DFT results

Within r2SCAN+rVV10, hexagonal GaTe (space group P63/mmc) is found to have an electrons per atom (filled shells, Ga 4s) of 1.2, a band centre from the valence band top (filled shells, Ga 4s) of -7.08 eV, an electrons per atom (filled shells, Ga 4p) of 1.9, an electrons per atom (filled shells, Te 5s) of 1.7, a band centre from the valence band top (filled shells, Te 5s) of -11.55 eV and an electrons per atom (filled shells, Te 5p) of 4.2.